DFT results

r2SCAN with HSE06 band edges run on BaGe4O9 (No. 150), V_Ge center, Wyckoff position 6g (0.15, 0.66, 0.59), chemical potential limit giving the lowest defect formation energy finished: defect formation energy with EF halfway between the VBM and CBM = 5.43 eV
HSE06 run on (0001) Cr2SeS3 surface (No. 156), S-terminated, with Cr and Se beneath, from the bulk band edges finished: electron affinity = 6.3 eV
r2SCAN+rVV10 with HSE06 band edges run on CsHoZnTe3 (No. 63), F_Te center, at (0, 0.38, 0.56), Wyckoff 8f, defect E_form minimized over allowed chemical potentials (remark: further charges may be stable) finished: formation energy in the +1 charge state with the Fermi level at the valence band maximum = 0.52 eV, formation energy in the -1 charge state with the Fermi level at the valence band maximum = 3.21 eV
r²SCAN run on (010) Ca2Ru2O7 surface (No. 46), terminated by half a layer of O, with half a layer of Ca2Ru2, half a layer of O and O beneath, from the bulk band edges finished: ionization potential = 5.5 eV